We ran r²SCAN+rVV10 on a Re dopant on a Mg site in CdMg3Te4 (#215) (an ordered alloy) (remark: this charge state isn't settled) and found that its Bader charge of the Re atom (defect charge +3) is 0.54 e, its Bader charge of the Re atom (defect charge +2) is 0.50 e, its Bader charge of the Re atom (defect charge +1) is 0.43 e, its Bader charge of the Re atom (defect charge 0) is 0.37 e and its Bader charge of the Re atom (defect charge -1) is 0.20 e. We ran r²SCAN on a Re dopant on a Li site in rhombohedral NbLiO3 (#161) and found that its Bader charge of the Re atom (defect charge +6) is 3.13 e, its Bader charge of the Re atom (defect charge +5) is 2.88 e, its Bader charge of the Re atom (defect charge +4) is 2.60 e, its Bader charge of the Re atom (defect charge +3) is 2.28 e, its Bader charge of the Re atom (defect charge +2) is 2.03 e and its Bader charge of the Re atom (defect charge 0) is 1.51 e.